| crystal | case | method | remark | closest Au···Au contact within the cluster [Å] | min. distance to a surface fluorine atom [Å] | net Bader charge of the cluster [e] | Hirshfeld-partitioned net spin moment on the supported cluster [μB] | cluster–support adhesion energy, E_adh (gas-phase cluster fixed in the adsorbed geometry as reference, positive for binding) [eV] |
|---|---|---|---|---|---|---|---|---|
| Au_3 on the α-cristobalite SiO2(101) surface, surface F concentration 4.9 nm⁻² | lowest flat-lying form | r2SCAN+rVV10 | the flat form isn't level | 2.50 | 2.66 | 0.04 | 0.9 | 0.69 |